| crystal | symmetry | system | theory | remark | result |
|---|---|---|---|---|---|
| CaB2O4 | Pbcn | - | r²SCAN | - | ε_inf 2.73; ionic contribution to the dielectric constant 4.58; refractive index 1.65; birefringence 0.128; reflectivity below the band gap 0.060; high-frequency polarizability α_∞ 6.71 Å³ per formula unit |
| PrB3O6 | C2/c | - | r²SCAN | - | constant-volume specific heat capacity at 298 K 0.525 J/g·K |
| orthorhombic NbCu3Te2Se2 | Cmm2 | - | r²SCAN and r²SCAN+rVV10 | - | index of refraction for a-polarized light 2.968; refractive index for polarisation parallel to the b-axis 2.836; refractive index n_c (E ∥ c) 2.849 |
| monoclinic Y2SiO5 | P21/c | conduction-band electrons | r²SCAN+SOC | - | Seebeck coefficient S at T = 900 K and doping concentration 1e+18 cm⁻³ -742 μV K⁻¹; Seebeck coefficient S at T = 900 K and doping concentration 1e+19 cm⁻³ -544 μV K⁻¹; Seebeck coefficient S at T = 900 K and doping concentration 1e+20 cm⁻³ -348 μV K⁻¹; Seebeck coefficient S at T = 900 K and doping concentration 1e+21 cm⁻³ -169 μV K⁻¹ |
| BaZnO2 | P3121 | - | r²SCAN | - | n_o 1.965; refractive index n_c (E ∥ c) 1.977 |
| tetragonal SnMgCu2Te4 | I-4 | temperature: 300 K | r²SCAN+rVV10 | - | frequency below which phonons contribute 50% of κ_L 28 cm^-1; frequency below which phonons contribute 90% of κ_L 62 cm^-1 |
| cubic Li6O5PCl | F-43m | holes | HSE06+SOC | The holes are so heavy that they may hop rather than move in bands, which the calculation assumes | Seebeck coefficient S at T = 600 K and doping concentration 1e+18 cm⁻³ 934 μV K⁻¹; Seebeck coefficient S at T = 600 K and doping concentration 1e+19 cm⁻³ 735 μV K⁻¹; Seebeck coefficient S at T = 600 K and doping concentration 1e+20 cm⁻³ 537 μV K⁻¹; Seebeck coefficient S at T = 600 K and doping concentration 1e+21 cm⁻³ 340 μV K⁻¹ |
| hexagonal Nd3NaGeS7 | P63 | - | r²SCAN | - | peak center of the strongest Raman line 363 cm^-1; percentage share of the strongest Raman line in the spectrum's area 41; scattering efficiency of the strongest Raman-active phonon 1100 ×10⁻⁹ per cm per sr; total Raman scattering efficiency S 2800 ×10⁻⁹ per cm per sr; average high-frequency dielectric constant ε_∞ 6.48 |
| tetragonal MnCsP | P4/nmm | temperature: 600 K | r²SCAN+rVV10 | - | median free path of the heat carriers 16 nm; median speed of heat-carrying phonons 1.7 km/s; median heat-carrier lifetime 8.1 ps |
| hexagonal Au15Pd | P-6m2 | - | r²SCAN | - | relative change in cell parameter a (%) for a relative volume change of 1% 0.21; axial strain ε_c (%) at a volume strain of 1% 0.57 |
| Sr3Al2As4 | C2/c | at 300 K | r²SCAN+rVV10 | - | lattice heat conductivity 2.0 W m⁻¹ K⁻¹; isotope-pure lattice thermal conductivity (LTC) 2.0 W m⁻¹ K⁻¹; κ_lat (grain size 100 nm) 1.4 W m⁻¹ K⁻¹; phonon thermal diffusivity D_ph 1.4 mm²/s; heat capacity at constant volume (C_v) 1.46 MJ/(m³ K); anharmonic phonon linewidth as a percentage of phonon frequency (weighted by heat capacity) 1.3 |
| trigonal Mo2Ag6O7ClF3 | P3m1 | holes | r²SCAN+SOC | - | Seebeck coefficient S at room temperature and doping concentration 1e+18 cm⁻³ 658 μV K⁻¹; Seebeck coefficient S at room temperature and doping concentration 1e+19 cm⁻³ 460 μV K⁻¹; Seebeck coefficient S at room temperature and doping concentration 1e+20 cm⁻³ 267 μV K⁻¹; Seebeck coefficient S at room temperature and doping concentration 1e+21 cm⁻³ 88 μV K⁻¹ |
| Ca3Si2O7 | Ima2 | - | r²SCAN | - | maximum Pockels coefficient r_max 0.70 pm/V; largest product of the cubed refractive index and the Pockels coefficient 3.29 pm/V; maximum n³r/ε with ε along the applied field 0.41 pm/V |
| BaInTaO5 | C2/c | electrons | HSE06+SOC | - | Seebeck coefficient S at T = 900 K and doping concentration 1e+18 cm⁻³ -546 μV K⁻¹; Seebeck coefficient S at T = 900 K and doping concentration 1e+19 cm⁻³ -349 μV K⁻¹; Seebeck coefficient S at T = 900 K and doping concentration 1e+20 cm⁻³ -167 μV K⁻¹ |
| monoclinic TiPO4F | C2/c | temperature: 600 K | r²SCAN | - | lattice thermal conductivity κ_L of an individual 100 nm crystallite along the a axis 4.4 W m⁻¹ K⁻¹; κ_L ∥ b (within one 100 nm grain) 1.8 W m⁻¹ K⁻¹; κ_L along c in a single 100 nm grain 3.9 W m⁻¹ K⁻¹ |
| KMgPO4·6H2O | Pmn21 | - | r²SCAN | - | powder SHG coefficient 0.51 pm/V; max. d_SHG (all polarizations parallel) 0.85 pm/V; Miller's delta 0.273 pm/V |